First-principles data

compound & symmetry & system & theory & remark & result \\
\hline
HfO$_2$ in non-crystalline form & - & reaction Hf-O + H2O → Hf-OH + H-O of one molecule with one Hf-O bond, at one 2.2 Å bond picked as typical, with the attacked Hf bonded to 6 O, and the leaving O to 4 Hf at angles of 99°, 102° and 105° to the bond, with the molecule beside it, before it reacts & r2SCAN+rVV10 & a learned potential made the glass; other bonds change too & partial charge of the attacked hafnium from Bader analysis 2.63 e; leaving O Bader charge -1.35 e; net atomic charge of the molecule's O from Bader analysis -1.33 e; Bader effective charge of the H atom that undergoes transfer 0.67 e \\
amorphous GaZnO_x (Ga/Zn = 5/1) & - & O atom (bonded to 2 Ga and 1 Zn; 1.90 Å from the defect) at interstitial H (charge +1; as a hydroxyl; nearest metals Ga at 2.3 Å, Ga at 2.4 Å, Ga at 2.5 Å, Ga at 2.5 Å and Ga at 3.1 Å) & LAK on r2SCAN geometries & such values missed their lab check; a learned potential made the glass & ¹⁷O QCC (C_Q) -4.26 MHz \\
N$_2$H$_4$* + I* -> NH$_2$NH* + HI* on Mo (111) & - & - & harmonic transition-state theory on RPBE//rev-vdW-DF2 & - & log10 of the forward rate constant in s⁻¹ at 200 °C, per site at unit coverages -7.6; log10 of the forward rate constant in s⁻¹ at 300 °C, per site at unit coverages -3.7; log10 of the forward rate constant in s⁻¹ at 400 °C, per site at unit coverages -0.9; common logarithm of the rate constant of the back reaction in s⁻¹ per site, at 300 °C and unit coverages 7.0 \\
a free-standing (001) film of 3 cation layers cut from rutile (P42/mnm) GeO2 & - & bare, held to its symmetry & HSE06 on r2SCAN+rVV10 geometries & not checked against measurements; keeps its phase only while its symmetry is held; the k-mesh can miss a band edge & average ionization potential of the two surfaces 8.03 eV; EA (average of both surfaces) 5.67 eV; theoretical electronic band gap (counting any surface states) 2.36 eV \\
low-density a-InGaZnO$_4$ (ρ = 4.75 g/cm³) & - & O atom (bonded to 2 In, 1 Ga and 1 Zn; 3.25 Å from the defect) at an O vacancy (charge +2; the missing O was bonded to 2 In and 1 Ga; nearest metals Ga at 2.0 Å, In at 2.4 Å, Zn at 2.8 Å, Ga at 2.8 Å and In at 2.8 Å) & DFT-r2SCAN & such values missed their lab check; a learned potential made the glass; includes a lasting rearrangement of the glass & ¹⁷O QCC (C_Q) 4.48 MHz; EFG tensor asymmetry 0.34 \\
H-covered Si(110) & - & reaction SiHCl(g) + H* → SiH2Cl* (insertion in a surface bond) at a surface Si atom, 1.25 nm² slab cell & transition-state theory on ωB97M-V//r2SCAN+rVV10 with a CCSD(T) cluster correction & not checked against measurements & log10 r (r in s⁻¹ per free site), from the gas phase at 1 Torr and 400 °C 3.2; log10 r (r in s⁻¹ per free site), from the gas phase at 1 Torr and 600 °C 2.9; log10 r (r in s⁻¹ per free site), from the gas phase at 1 Torr and 800 °C 2.8; log10 r (r in s⁻¹ per free site), from the gas phase at 1 Torr and 1000 °C 2.7; base-10 logarithm of the rate constant (s⁻¹) at 400 °C, with the adsorbed state as the initial state 10.9; base-10 logarithm of the rate constant (s⁻¹) at 600 °C, with the adsorbed state as the initial state 11.2 \\
bare Ru(0001) & - & Hf(NO3)4 adsorbed on a full inhibitor layer of bis(dimethylamino)dimethylsilane (bound by SiMe2(NMe2)2 → SiC6H17N2* + ½ H2; 1.9 per nm²), 1.57 nm² cell & transition-state theory on rev-vdW-DF2//r2SCAN+rVV10 & not checked against measurements; the inhibitors move aside, over an unknown barrier; with estimated vibrations & activation energy of non-dissociative desorption at 250 °C (Arrhenius) 2.26 eV; log10 of the first-order rate constant for molecular desorption in s⁻¹ at 150 °C -8.1; log10 of the first-order rate constant for molecular desorption in s⁻¹ at 250 °C -2.9; log10 of the first-order rate constant for molecular desorption in s⁻¹ at 350 °C 0.5 \\
diffusion of the Sc self-interstitial along the Σ11 (113)[1-10] symmetric tilt grain boundary in L12 Al3Sc & - & - & DFT-PBEsol & not checked against measurements; a path might leave an antisite behind & activation energy for migration along [1-10] 1.65 eV \\
C dangling bond (backed by three Si) near the interface of nitrided SiO2 on 4H-SiC(11-20) & - & 0.8 Å into the 4H-SiC from interface 2 & DFT-HSE06 & one site in one model & total spin magnetic moment (q = -1) 0.00 Bohr magnetons; shortest bond distance from the C atom, to a neighbouring Si, charge state -1 1.79 Å; atomic charge of C in the intrinsic atomic orbital basis, charge state -1 -1.24 e \\
alpha-Al2O3 & R-3c & As on Al's site, charge +1, spin 1/2, about C3 symmetry & DFT-HSE06 & this charge is never the stable one & total net spin on aluminum atoms 0.01 electrons; total net spin on arsenic atoms 0.28 electrons; total net spin on oxygen atoms 0.70 electrons \\
a-SiO$_2$ with an OH site density of 4.1 sites/nm² & - & reaction [C8H11O2Si]* + Ru(tmm)(CO)3 → [C8H11O2Si]Ru(tmm)(CO)2* + CO (Ru(tmm)(CO)3 = tricarbonyl(trimethylenemethane)ruthenium) at a full inhibitor layer of trimethoxy(phenyl)silane (bound by SiPh(OMe)3 + H* → SiC8H11O2* + CH4O; 2.1 per nm²), less one molecule per cell,, surface cell area 1.45 nm², p = 10 Pa & transition-state theory on rev-vdW-DF2//r2SCAN+rVV10 & not checked against measurements; an unconfirmed saddle; one patch of a glass that a learned potential made; the reference layer relaxed to a lower form; the slab has a lower form; with estimated vibrations & log10[k(250 °C)/s⁻¹] for the adsorbed precursor state reacting -10.2 \\
free-standing (110) slab of monoclinic (P21/c) ZrO$_2$ with 8 cation layers & - & double-sided HCl adsorption, 1 per side per 39 Å² cell & one-shot HSE06 on r2SCAN+rVV10 orbitals and geometries & not checked against measurements & E$_{surf}$ (mean of both faces, relative to the crystal and free HCl at 0 K) 0.47 J m-2; E$_{form}$ from bulk monoclinic P21/c and free molecular HCl at 0 K 141.7 meV per cation; binding energy per adsorbed HCl relative to the pristine film (negative for favorable binding) -2.168 eV \\
amorphous mixed oxide of indium, gallium and zinc in the atomic proportions 4:2:3 & - & O atom (bonded to 2 In and 1 Ga; 2.89 Å from the defect) at an O vacancy holding two H (charge +2; as one H on metal and a hydroxyl; the missing O was bonded to 3 In; nearest metals In at 2.1 Å, In at 2.5 Å, Zn at 2.8 Å, In at 2.9 Å and Zn at 3.4 Å) & LAK on r2SCAN geometries & such values missed their lab check; a learned potential made the glass & ¹⁷O QCC (C_Q) 4.71 MHz \\
amorphous GaZnO_x (Ga/Zn = 1/5) & - & Zn atom (neighbours O at 1.94, 1.96 and 1.98 Å; nearest metal Ga at 2.80 Å; 1.84 Å from the defect) at an O vacancy (charge +1; the missing O was bonded to 1 Ga and 3 Zn; nearest metals Ga at 1.7 Å, Zn at 1.8 Å, Zn at 2.8 Å, Zn at 2.8 Å and Zn at 3.1 Å) & DFT-r2SCAN & a learned potential made the glass; this form is never the stable one in HSE06 & s-orbital spin population in the atom's PAW sphere 0.022 electrons; p-projected spin density integrated over the atomic PAW sphere 0.042 electrons; net spin of d character in the atom's projector augmented-wave sphere 0.022 electrons \\
Cu$_2$As & P4/nmm, #129 & r²SCAN geometry & DFT-r2SCAN & - & product of bulk resistivity and electron mean free path for current along a, with constant mean free path 9.37 ×10⁻¹⁶ Ω m²; ρ₀λ product along c (constant mean free path approximation) 13.2 ×10⁻¹⁶ Ω m²; ρλ (constant λ, from direction-averaged σ) 10.4 ×10⁻¹⁶ Ω m² \\
gaseous Hf(NMe2)(OH)3 & - & name: (dimethylamido)trihydroxohafnium & PBE0-D3(BJ)//ωB97X-D3(BJ) & not checked against measurements & IP_vert 7.85 eV; adiabatic IP 7.30 eV \\